Simulation summary

We ran r²SCAN+rVV10 on wurtzite Al0.75Sc0.25N with Ga on 8.33% of the cation sites ((0001) film at -2% biaxial strain, one quasi-random Al32Sc12Ga4N48 cell) and found that its volume per cation site is 22.13 Å³, its c/a ratio is 1.621, its mean internal parameter u is 0.3810 and its mean in-plane stress (positive if tensile) is -7.5 GPa.
We ran one-shot HSE06 on r²SCAN+rVV10 orbitals and geometries on a free-standing Hf0.5Zr0.5O2 slab (parent phase: monoclinic P21/c, orientation: (111), cation layers: 6) (Hf and Zr in alternate planes, bare) (remark: this method missed its lab check; the k-mesh can miss a band edge) and found that its ionisation energy (from the bulk band edge, mean of both faces) is 8.03 eV.
When zinc blende GaN doped with 37.5% Sc on the cation sites (stress-free, one quasi-random Ga30Sc18N48 cell) is calculated with PBEsol (remark: the same calculation in HSE06 missed its lab check), the theoretical band gap (counting any defect levels) is 2.55 eV.
When the reaction Ru(tmm)(CO)3 → C7H5O3Ru* + H* (by C-H scission; Ru(tmm)(CO)3 = tricarbonyl(trimethylenemethane)ruthenium) at a full inhibitor layer of butanethiol (bound by BuSH → C4H9S* + ½ H2; 5.9 per nm²) on Mo (110), bare (1.54 nm² cell, gas at 10 Pa) is calculated with transition-state theory on r²SCAN+rVV10 (remark: not checked against measurements; from a constrained structure, not a true saddle; the inhibitors move aside, over an unknown barrier; with estimated vibrations), the log10 of the prefactor of the reaction from the adsorbed state in s⁻¹ (250 °C) is 10.6 and the log10 of the rate constant of the reaction from the adsorbed state in s⁻¹ (250 °C) is -22.8.